Calculated properties

We ran r2SCAN on HSE06 geometries on a vacancy of Sn in rutile SnO2 (space group P42/mnm) (charge -3, spin 1/2, about C1 symmetry, nucleus: O with 3 Sn at 2.07 to 2.08 Å, 2.61 Å from the atom with the most spin) (remark: in a test radical the isotropic part was over 25% off the all-electron value) and found that its ¹⁷O A_iso is -16.6 MHz and its oxygen-17 anisotropic hyperfine constant b, defined by A∥ = a + 2b is -15.5 MHz.
We ran r2SCAN + SOC on Li2MgPb (space group Fm-3m) (r2SCAN structure) and found that its mean Fermi velocity vF is 9.03 ×10⁵ m/s.